crystal & symmetry & case & theory & remark & result & experiment \\
\hline
orthorhombic InGa6Sb7 (indium gallium antimonide) & Imm2, #44 & - & MACE-MPA-0 (machine-learned potential) & - & Hill-averaged shear modulus G_H 24.14 GPa; E_VRH 61.99 GPa; Poisson's ratio (Voigt–Reuss–Hill average) 0.284; empirically predicted hardness H_V 3.646 GPa & - \\
orthorhombic Sn2SSe (100) surface & Pmn2_1, #31 & 4.1 Å film & SevenNet-0 (machine-learned potential) & - & surface energy σ 0.17 J/m^2 & - \\
Al3InAs4 & P-43m & - & PBE+D3 & - & calculated energy band gap 1.34 eV & - \\
cubic NaAg3Li4S4 (sodium silver lithium sulfide) & P-43m, #215 & Pb_Li (site 1 of 2), 12.5% Pb & DFT (PBE) & - & unit-cell parameter a 6.203 Å; mean dopant-site bond length (CN = 4) 2.851 Å; change in cell volume per atom 7.530 % & - \\
orthorhombic intermetallic CoPt2Ni (110) surface & Pmmm, #47 & 4.3 Å film & EAM (force field) & doubtful & surface energy σ 2.38 J/m^2 & - \\
monoclinic SnPtTe4 (tin platinum telluride) & P2/m, #10 & In_Sn, 1 in 4 & PBE+D3(BJ) & - & unit-cell parameter a 5.354 Å; lattice constant b 4.143 Å; length of lattice vector c 7.281 Å; mean dopant-site bond length (CN = 6) 2.966 Å; change in cell volume per atom -0.295 % & - \\
TaNbC2 & C2/m & (100) surface, 15.7 Å film & DFT (PBE) & - & surface energy σ 1.52 J/m^2 & - \\
W4S5Te3 & Cm & - & PET-OMat-S (machine-learned potential) & doubtful: it includes the strain energy of another functional's geometry & formation energy -0.50 eV/atom & - \\
trigonal GeBi3SbTe7 & P3m1, #156 & neutral Bi_Te (site 2 of 7), 36-atom cell, from the pure elements & DFT (PBEsol) & doubtful: it includes the strain energy of another functional's geometry & formation energy 1.28 eV & - \\
MoO3-II & P2_1/m, #11 & vanadium-on-Mo substitution, 1 in 8 & r2SCAN meta-GGA & doubtful: the moment doesn't fit the electron count, so bands are partly filled on this k-mesh & total spin magnetic moment of the cell 0.552 μ_B; highest spin magnetic moment among all atomic sites 0.113 μ_B & - \\
rhombohedral ScGaAl2O6 (scandium gallium aluminum oxide) & R3, #146 & Ge_Ga, 1 in 4 & DFT (PBE) & doubtful: it includes the strain energy of another functional's geometry & substitution energy E_sub 2.47 eV & - \\
orthorhombic PtSi & Pnma & (100) surface, 11.2 Å film & DFT-LDA & doubtful: it includes the strain energy of another functional's geometry & surface energy σ 1.86 J/m^2 & - \\
tetragonal LuAsO4 & I4_1/amd, #141 & P_As, 1 in 8 & PBE0 & - & calculated largest energy gap near the Fermi level 6.654 eV; calculated energy gap between occupied and unoccupied states 6.654 eV & - \\
Al2InGa3As4N2 & Cm & - & PET-MAD-S 1.6 (machine-learned potential) & - & Hill-averaged shear modulus G_H 50.45 GPa; E_VRH 127.2 GPa; highest Gamma-point phonon wavenumber of the calculated cell 676.1 cm⁻¹; Al2InGa3As6–Al2InGa3N6 mixing energy (P31m endmembers as reference) 151.3 meV atom⁻¹; Poisson's ratio (Voigt–Reuss–Hill average) 0.260; polycrystalline longitudinal sound velocity 5.483 km s⁻¹ & - \\
tetragonal intermetallic RhCuAl4 & I422, #97 & Au_Rh, 1 in 4 & rSCAN & - & electronic density of states near the Fermi level (within about 0.4 eV) 0.364 states/eV per atom & - \\
rhombohedral Bi (11-20) surface & R-3m, #166 & 9.2 Å film & DFT (PBE) & - & surface energy σ 0.31 J/m^2 & Bi (phase not stated): mean surface energy = 0.55 J/m² (523 K) \\
monoclinic SnGeSi & C2, #5 & - & DFT (PBE) & - & electronic density of states near the Fermi level (within about 0.4 eV) 0.111 states/eV per atom & - \\
tetragonal intermetallic LiLaAg2 & P4/mmm, #123 & - & DFT (PBEsol) & - & average volume per atom 22.3 Å3/atom & - \\
orthorhombic SiGe (100) surface & Pmma, #51 & 7.9 Å film, hydrogen-capped & DFT (PBE) & - & VBM depth below vacuum 4.60 eV & - \\
trigonal Ta3VZr4C4N4 & P3m1, #156 & - & DFT (PBE) & doubtful: it includes the strain energy of another functional's geometry & TaZrCN–VZrCN mixing energy (P3m1 endmembers as reference) 4.213 meV atom⁻¹ & - \\
monoclinic ZrTiSi2 (zirconium titanium silicide) & P2_1/m, #11 & (010) surface, 7.4 Å film & r2SCAN meta-GGA & - & electronic density of states near the Fermi level (within about 0.2 eV) 0.526 states/eV per atom & - \\
orthorhombic intermetallic NaCd (010) surface & Pmmn, #59 & 7.8 Å film & PET-OMAD-S (machine-learned potential) & - & surface energy σ 0.31 J/m^2 & - \\
orthorhombic SnC2SiO8 & Imm2, #44 & - & DFT (PBEsol) & - & electron effective mass m* 0.41 m_0 & - \\
monoclinic Sn3SeTe2 & C2/m, #12 & - & DFT (PBEsol) & - & average volume per atom 29.3 Å3/atom & - \\